First-principles data

BaPb2Ti3O9 (P3m1) was studied in GGA-PBE, where its density equals 7.113 g/cm³, its mean distance to the nearest neighbour equals 2.015 Å, its lattice constant a equals 5.668 Å, its lattice constant c equals 7.044 Å, its mean distance from Ba to its 12 nearest neighbours equals 2.858 Å and its mean distance from Pb to its 12 nearest neighbours equals 2.863 Å.